Simulation summary

crystal, symmetry, system, theory, remark, result
Ba3CaAu, "R-3m, #166", "lanthanum substitutional on calcium (LaCa), substitution level 1/7", DFT (PBEsol), doubtful: two programs disagree under PBEsol, mean density of states in a window of roughly ±0.4 eV centred on EF 1.422 states/eV per atom
Ga4AlPSb4, "Cm, #8", -, WC, -, mean density of states in a window of roughly ±0.4 eV centred on EF 0.050 states/eV per atom
Cu6InO8, "Fm-3m, #225", "cadmium substitutional on indium (CdIn), substitution level 1/4", rMS-RPBEl, -, mean density of states in a window of roughly ±0.4 eV centred on EF 0.436 states/eV per atom
Y4AuAl3, P4/mmm, "neutral Y interstitial, 32-atom cell", r2SCAN+SOC, doubtful, mean density of states in a window of roughly ±0.4 eV centred on EF 0.613 states/eV per atom
UFe8Al4, "C2/m, #12", "neutral missing iron atom (VFe) (site 1 of 2), calculated in a cell of 26 atoms", DFT (PBEsol), doubtful, mean density of states in a window of roughly ±0.4 eV centred on EF 1.155 states/eV per atom; DOS spin polarization near EF -21.27 %; M_tot per cell 17.89 Bohr magnetons; maximum atom-resolved spin moment 1.694 Bohr magnetons
La8Si5As, "I-4, #82", "neutral missing silicon atom (VSi) (site 1 of 2), calculated in a cell of 28 atoms", DFT (r2SCAN), -, mean density of states in a window of roughly ±0.4 eV centred on EF 0.783 states/eV per atom
MoW2O8, "Amm2, #38", -, DFT (PBEsol), -, mean density of states in a window of roughly ±0.4 eV centred on EF 0.302 states/eV per atom; arithmetic mean of the Voigt and Reuss shear moduli 130.5 GPa; Hill-averaged Young's modulus 337.0 GPa; Poisson's ratio νH in the Hill approximation 0.291
Y4ZnSe3, "I4/mmm, #139", -, HISS, -, mean density of states in a window of roughly ±0.4 eV centred on EF 0.343 states/eV per atom
LaTa2Ir2, I4/mmm, -, DFT (PBEsol), -, mean density of states in a window of roughly ±0.4 eV centred on EF 0.616 states/eV per atom
ε-FeSi-type NiSi, -, "titanium substitutional on nickel (TiNi), substitution level 1/16", DFT (PBEsol), "doubtful: the average over energy may be far from the value at the Fermi level itself, and can even change the other way", mean density of states in a window of roughly ±0.4 eV centred on EF 0.334 states/eV per atom
HfNiSi2, P4/nmm, "Pt substituting for Ni, 1 in 8", HISS, -, mean density of states in a window of roughly ±0.4 eV centred on EF 0.393 states/eV per atom
Mo2Mn2VCo, "C2/m, #12", -, r2SCAN+rVV10, -, mean density of states in a window of roughly ±0.4 eV centred on EF 1.119 states/eV per atom; mixing energy relative to Mo2Mn3Co and Mo2V3Co in the R-3m structure -44.48 meV per atom